According to MACE-MPA-0 (machine-learned potential), Sb substituting for Ta in a sheet of TaWSe4 (1 in 6) has a substitution energy E_sub of 3.6 eV.
At the GGA-PBEsol level, the point defect Ga_{Si} in TiGeSi (F222) (sublattice concentration 1/12) shows a substitution energy E_sub of 0.4 eV.
At the r2SCAN+D3(BJ) level, a vanadium atom occupying a W lattice site (next to 3 S and 3 Se) in ordered WS0.5Se1.5 (P3m1) (sublattice concentration 1/8) shows a substitution energy E_sub of -0.4 eV.
According to r²SCAN, the point defect Mg_{Cu} in SnCuO2 (P4mm) (sublattice concentration 1/8) (remark: doubtful: it includes the strain energy of another functional's geometry) has a substitution energy E_sub of -4.0 eV.
According to GGA-PBEsol, Sb substituting for Si (site 5 of 5) in SnGeSi14 (P-42m) (1 in 28) has a substitution energy E_sub of 0.7 eV.
According to GGA-PBEsol, the point defect N_{S} in zinc-blende cadmium monosulfide (sublattice concentration 1/16) (remark: doubtful) has a substitution energy E_sub of 3.3 eV.
At the GGA-PBE level, Te substituting for As in Al3N2As (Cm) (1 in 5) shows a substitution energy E_sub of 1.1 eV.
According to GGA-PBEsol, Ni substituting for Si in TiSi (Cmmm) (1 in 16) has a substitution energy E_sub of -0.1 eV.
At the GGA-PBE level, the point defect Sb_{Sn} (4-fold site) in SnCSi (P3m1) (sublattice concentration 1/8) shows a substitution energy E_sub of 1.3 eV.
According to DFT-LDA, the point defect Pb_{Al} (4-fold site) in CaInAl2As (P3m1) (sublattice concentration 1/12) (remark: doubtful: it includes the strain energy of another functional's geometry) has a substitution energy E_sub of 0.6 eV.
According to optB88-vdW, the point defect Te_{S} in a sheet of Hf3Se5S (sublattice concentration 1/4) has a substitution energy E_sub of 1.5 eV.
At the MACE-MPA-0 (machine-learned potential) level, the point defect Ge_{Si} (next to 6 Co, 1 Rh and 6 Si) in RhCo3Si4 (R3) (sublattice concentration 1/16) shows a substitution energy E_sub of 0.8 eV.